{"formula": "ordered Hf0.5Zr0.5Au3", "sg": "Pmm2", "xc": "r²SCAN", "Bader volume averaged over Hf sites [Å^3]": 12.8, "Bader volume averaged over Zr sites [Å^3]": 12.9, "Bader volume averaged over Au sites [Å^3]": 19.9}
{"formula": "CoZn", "sg": "P4/mmm", "xc": "r²SCAN", "Bader volume averaged over Co sites [Å^3]": 12.2, "Bader volume averaged over Zn sites [Å^3]": 11.9}
{"formula": "Br2Cu3H6NiO6", "sg": "R-3m", "xc": "r²SCAN+U", "Bader volume averaged over Cu sites [Å^3]": 10.3, "Bader volume averaged over Ni sites [Å^3]": 9.7, "Bader volume averaged over O sites [Å^3]": 13.4, "Bader volume averaged over H sites [Å^3]": 2.1, "Bader volume averaged over Br sites [Å^3]": 31.7}
{"formula": "FrZnGaF6", "sg": "Imma", "xc": "r²SCAN", "Bader volume averaged over Fr sites [Å^3]": 40.0, "Bader volume averaged over Zn sites [Å^3]": 8.5, "Bader volume averaged over Ga sites [Å^3]": 6.4, "Bader volume averaged over F sites [Å^3]": 14.0}